1. tetragonal AlScGe in P4/nmm, no. 129, point defect Ta_Sc, 1 in 8: revTPSS density of states within about 0.4 eV of the Fermi level 0.454 states/eV per atom
2. NbOCl2Br in C2: MS1 calculated widest gap near the Fermi level 2.684 eV, calculated gap between filled and empty levels 2.684 eV
3. hexagonal CrLiRbO4 in P63, no. 173, point defect Pt_Li, 1 in 6: vdW-DF2 net spin moment of the cell 1.002 μB, largest spin moment on one atom 0.849 μB
4. tetragonal GeSi2 (101) surface in I41/amd, no. 141, 15.2 Å film, hydrogen-capped: HSE06 distance between the film's outermost nuclei other than H 14.19 Å, shortest distance between two atoms other than H 2.345 Å
5. Fe4PtNi in Pmmm, (110) surface, 4.2 Å film: PBEsol (remark: doubtful) net moment 2.1 μB per atom
6. cubic SnRuMnTi (110) surface in F-43m, no. 216, 4.3 Å film: PBEsol (remark: doubtful) surface energy 1.8 J/m²
7. Bi3SbS8 in Cm: rev-vdW-DF2 (remark: doubtful) hole mass (harmonic mean over directions) 0.305 m_e
8. tetragonal Cu4Pd5W (110) surface in P4/mmm, no. 123, 7.9 Å film: SOGGA work function 4.9 eV
9. vacancy-ordered double perovskite Rb2ZrCl6 in Fm-3m: r2SCAN+rVV10 calculated smallest direct gap 3.945 eV
10. trigonal ZrHf2S4Te2 in P-3m1, no. 164, neutral point defect Va_Te, 36-atom cell, from the pure elements: MS-PBEl (remark: doubtful: it includes the strain energy of another functional's geometry) defect formation energy 2.7 eV
11. monoclinic SnPd6Mg5 (001) surface in P2/m, no. 10, 13.2 Å film: r2SCAN+rVV10 work function 4.2 eV
12. mitrofanovite Pt3Te4 in R-3m, Li substituting for Pt (next to 3 Pt and 3 Te), 1 in 12: MS-PBEl density of states within about 0.4 eV of the Fermi level 0.366 states/eV per atom
13. tetragonal MoZr5 (110) surface in P4/mmm, no. 123, 7.0 Å film: HSE06 density of states within about 0.2 eV of the Fermi level 1.150 states/eV per atom
14. orthorhombic Al6W3Ta2 in Amm2, no. 38: MS-PBEl (remark: doubtful: it includes the strain energy of another functional's geometry) energy of mixing from Ta5Al6 and W5Al6 in the Cmmm structure -5.589 meV/atom
15. orthorhombic AuYMg2 (001) surface in Cmcm, no. 63, 12.0 Å film: r2SCAN+SOC density of states within about 0.2 eV of the Fermi level 0.627 states/eV per atom
16. tetragonal YCa4Se5 in I4/m, no. 87: r2SCAN lattice constant a 9.303 Å, lattice constant c 5.877 Å, density 4.205 g/cm³, mean distance to the nearest neighbour 2.919 Å, shortest distance between two atoms 2.900 Å